Calculated properties

* trigonal Ga<sub>2</sub>AlP<sub>2</sub>As in P3m1, (0001) plane strained biaxially by +1.2%: PBEsol+D3(BJ) theoretical minimum vertical band gap 1.328 eV
* tetragonal ordered Ge<sub>0.5</sub>Si<sub>0.5</sub>O<sub>2</sub> in I-4: HSE06 theoretical minimum vertical band gap 6.852 eV
* orthorhombic HfTi<sub>2</sub>GeO<sub>8</sub> in Cmmm, lattice fixed to that of HfSn<sub>2</sub>GeO<sub>8</sub>: HSE03 theoretical minimum vertical band gap 3.002 eV
* tetragonal Cs<sub>2</sub>CaI<sub>4</sub> in I4/mmm, (001) plane strained biaxially by -0.8%: LDA theoretical minimum vertical band gap 3.660 eV
* rhombohedral CaBi<sub>2</sub>HfO<sub>6</sub> in R3, pressure: 6 GPa: AM05 theoretical minimum vertical band gap 3.256 eV
* monoclinic strontium gallate in P2<sub>1</sub>, lattice fixed to that of SrAl<sub>2</sub>O<sub>4</sub>: DSH theoretical minimum vertical band gap 6.832 eV
* rhombohedral CaAgSI in R-3m: DSH theoretical minimum vertical band gap 3.514 eV
* rhombohedral Pb<sub>3</sub>MgSe<sub>2</sub>Te<sub>2</sub> in R3m, lattice fixed to that of Pb<sub>3</sub>CdSe<sub>2</sub>Te<sub>2</sub>: rev-vdW-DF2 theoretical minimum vertical band gap 0.463 eV
* trigonal In<sub>5</sub>GaN<sub>6</sub> in P3m1: TASK theoretical minimum vertical band gap 0.698 eV
* Mg5ZnO6 in R32, -0.5% biaxial strain in the (0001) plane: PBEsol theoretical minimum vertical band gap 2.784 eV
* monoclinic Cd<sub>6</sub>SSe<sub>2</sub>Te<sub>3</sub> in Pm: r2SCAN theoretical minimum vertical band gap 0.883 eV
* tetragonal Ag<sub>2</sub>CuSbS<sub>4</sub> in I-4, lattice fixed to that of Ag<sub>2</sub>CuAsS<sub>4</sub>: HSE06 theoretical minimum vertical band gap 1.113 eV